Simulation summary

With DFT-LDA, we obtain for Nb3W3Al2 (space group Pmm2, no. 25) a N(E) within ~0.2 eV of E_F of 0.863 states/eV per atom.

Calculations on Ir2Co3Ni (space group C2/m, no. 12) (-1.2% uniaxial deformation along [001]) with GGA-PBEsol yield a N(E) within ~0.2 eV of E_F of 1.325 states/eV per atom, a spin polarization near the Fermi level of -13.42 %, a maximum local spin moment of 1.515 Bohr magnetons, an E(ε) − E(0) of 2.001 meV per atom and a σ (uniaxial, tension positive) of -4.550 GPa.

Calculations on CrSi (space group P213) (+1% biaxial strain in the (001) plane) with r²SCAN yield a N(E) within ~0.2 eV of E_F of 0.988 states/eV per atom, an E(ε) − E(0) of 3.344 meV per atom and a mean in-plane normal stress in the tension-positive convention of 4.490 GPa.

Calculations on Nb with DFT-LDA yield a N(E) within ~0.2 eV of E_F of 1.551 states/eV per atom and a Fermi velocity averaged over the Fermi surface of 5.519 10⁵ m/s.

Calculations on Hf2MoN3 (space group Immm) (at 12 GPa) with GGA-PBE yield a N(E) within ~0.2 eV of E_F of 0.372 states/eV per atom.

With GGA-PBE, we obtain for GaB2N2Sb (space group P3m1) a N(E) within ~0.2 eV of E_F of 0.152 states/eV per atom.

With GGA-PBEsol, we obtain for HfN (space group P6_3/mmc, no. 194) (with the lattice vectors of NbN) a N(E) within ~0.2 eV of E_F of 0.286 states/eV per atom and a Fermi velocity averaged over the Fermi surface of 5.592 10⁵ m/s.

With RPBE, we obtain for Fe2Co3Au3 (space group P-4m2, no. 115) (with the lattice vectors of Fe2Co3Cu3) (remark: doubtful: the k-mesh, or the interpolation on it, may be too coarse) a N(E) within ~0.2 eV of E_F of 0.718 states/eV per atom and a spin polarization near the Fermi level of -62.46 %.

With GGA-PBE, we obtain for TaWS4 (space group P-6m2, no. 187) a N(E) within ~0.2 eV of E_F of 0.384 states/eV per atom.

With GGA-PBEsol, we obtain for VNbO4 (space group Cmmm, no. 65) (-3% uniaxial deformation along [100]) a N(E) within ~0.2 eV of E_F of 0.680 states/eV per atom, a spin polarization near the Fermi level of 86.19 %, a maximum local spin moment of 1.551 Bohr magnetons, an E(ε) − E(0) of 14.28 meV per atom and a σ (uniaxial, tension positive) of -11.97 GPa.

With GGA-PBE, we obtain for Bi3P (space group Cm, no. 8) (remark: doubtful) a N(E) within ~0.2 eV of E_F of 0.065 states/eV per atom.

Calculations on MoGeSi (space group I4mm, no. 107) (under biaxial strain of -2% in the (001) plane) with r²SCAN yield a N(E) within ~0.2 eV of E_F of 0.105 states/eV per atom.

With DFT-LDA, we obtain for Fe2NF (space group P-4m2) (at 5 GPa) a N(E) within ~0.2 eV of E_F of 0.899 states/eV per atom, a Fermi velocity averaged over the Fermi surface of 2.269 10⁵ m/s, a spin polarization near the Fermi level of -60.83 % and a maximum local spin moment of 1.510 Bohr magnetons.

Calculations on CuZnO2 (space group R-3m, no. 166) (at 12 GPa) with DFT-LDA yield a N(E) within ~0.2 eV of E_F of 0.462 states/eV per atom, a Fermi velocity averaged over the Fermi surface of 2.635 10⁵ m/s, a spin polarization near the Fermi level of -98.37 % and a maximum local spin moment of 0.537 Bohr magnetons.

With WC, we obtain for hexagonal NiSe (at 5 GPa) a N(E) within ~0.2 eV of E_F of 0.620 states/eV per atom and a Fermi velocity averaged over the Fermi surface of 4.235 10⁵ m/s.

Calculations on Zr2Ti3N5 (space group C2/m, no. 12) (at 1.5 GPa) with SCAN yield a N(E) within ~0.2 eV of E_F of 0.399 states/eV per atom.